Calculated properties

Calculations on a free-standing (001) film of 5 cation layers cut from β (C2/m) Ga2O3 (indexed on a 12.2 × 3.0 × 5.8 Å cell, bare) with r²SCAN+rVV10 (remark: not checked against measurements) yield an interlayer spacing between cation layers 2 and 3 (numbered from the surface with the higher vacuum level) of 2.981 angstrom.